First-principles data

Within r²SCAN+SOC, Sb substituting for Ir in NbIr3 in Pm-3m (1 in 24) is found to have an electronic density of states near the Fermi level (within about 0.4 eV) of 0.387 states/eV per atom.
Within hybrid DFT (HSE06), a neutral N vacancy in Th2NAsO in P3m1 (30-atom cell) is found to have a theoretical highest occupied to lowest unoccupied eigenvalue gap of 0.000 eV, a net spin magnetisation per cell of 1 μB and a maximum local spin moment of 0.059 μB.
A 2D sheet of Nb₂W₂O₁₁ in R-3m (2-layer) was studied in HSE06+D3, where its ionization potential equals 10.14 eV.
Within r²SCAN+rVV10, a neutral He interstitial in Na3MoO3F3 in R3 (30-atom cell, from the pure elements) is found to have a defect formation enthalpy ΔHf of 0.35 eV.